Simulation summary

amorphous indium gallium zinc oxide with an atomic ratio of In:Ga:Zn = 2:2:1, O atom (bonded to 2 In and 1 Ga; 1.85 Å from the defect) at interstitial H (charge +1; as a hydroxyl; nearest metals Ga at 2.4 Å, Ga at 2.4 Å, In at 2.9 Å, In at 3.1 Å and Ga at 3.1 Å) | LAK on r²SCAN geometries (remark: such values missed their lab check; a learned potential made the glass) | C_Q(¹⁷O) 3.29 MHz
methylated a-SiO2 representing SiOCH, with surface densities of 2.8 nm⁻² for Si-CH3 and 1.4 nm⁻² for OH, reaction [C4H9O3P]H* + Hf(NMe2)4 → [C4H9O3P]Hf(NMe2)3* + HNMe2 (Hf(NMe2)4 = tetrakis(dimethylamido)hafnium) at a full inhibitor layer of butylphosphonic acid (bound by BuPO3H2 + OH* → PC4H10O3* + H2O; 0.7 per nm²), 1.45 nm² surface unit cell, gas-phase pressure of 10 Pa | transition-state theory on ωB97M-V//r²SCAN+rVV10 (remark: not checked against measurements; from a constrained structure, not a true saddle; one patch of a glass that a learned potential made; the slab may have a lower form; with estimated vibrations) | log10(r_net / s⁻¹) per site at 150 °C, competing reactions neglected 4.1 | log10(r_net / s⁻¹) per site at 250 °C, competing reactions neglected 3.6 | log10(r_net / s⁻¹) per site at 350 °C, competing reactions neglected 2.3